| compound | symmetry | case | theory | result |
|---|---|---|---|---|
| niobium sulfide (Nb3S2) | I4/mmm, No. 139 | - | r2SCAN+rVV10 | energy of formation -0.9 eV/atom |
| LaCuTeSe | P21/c, No. 14 | - | DFT (r2SCAN) | electronic permittivity by r2SCAN 11.17 |
| barium praseodymium gallium sulfide (Ba2PrGaS5) | Fmmm, No. 69 | - | DFT (r2SCAN) | shear modulus 33 GPa; Young's modulus 84 GPa |
| InGa15Ge8S8 (201) | C2, No. 5 | - | DFT (r2SCAN) | surface energy 0.7 J/m2 |
| matlockite-type BaIF | P4/nmm, No. 129 | - | hybrid DFT (HSE06) | calculated least direct gap 5.06 eV |
| Ag2HgGeSe4 (101) | I-4, No. 82 | - | r2SCAN+rVV10 | surface energy 0.4 J/m2 |
| La4Mg3Sn | R-3m | (10-14) surface | r2SCAN+rVV10 | surface energy 1.1 J/m2 |
| TiAs2O7 | C2/c, No. 15 | - | hybrid DFT (HSE06) | calculated least direct gap 4.81 eV; calculated band gap with spin-orbit coupling 4.58 eV |
| La2Cu3 intermetallic | Cmcm, No. 63 | (010) facet | the study of adsorption in HSE06 (starting from r2SCAN's structures) | adsorption energy of H by HSE06 -0.558 eV |
| magnesium manganese fluoride (MgMnF6) | R-3, No. 148 | (01-12) facet | r2SCAN+U | ionization energy 10.0 eV |
| potassium copper niobium sulfide (KCu2NbS4) | Ama2, No. 40 | - | an optimally tuned hybrid (PBE-based) | tuned share of exact exchange at short range 26.7 %; spread of the Wannier function that it's tuned on 2.23 Å² |
| ZnAlAsSe | R3m, No. 160 | - | hybrid DFT (HSE06) | calculated least direct gap 2.47 eV |